formula, symmetry, theory, electron density-of-states effective mass [mₑ], m*_e along the lightest axis [mₑ], electron effective mass in the heaviest direction [mₑ], CB to CB+1 separation ΔE at the CBM k-point [eV], hole DOS mass [mₑ], hole effective mass in the lightest direction [mₑ]
AsBr2In3Te2, No. 156, r2SCAN+rVV10, 0.21, 0.09, 14.88, 0.49, 1.33, 0.61
MgPbS4Sr, No. 82, DFT (r2SCAN), 0.85, 0.80, 1.04, 2.92, 1.47, 1.04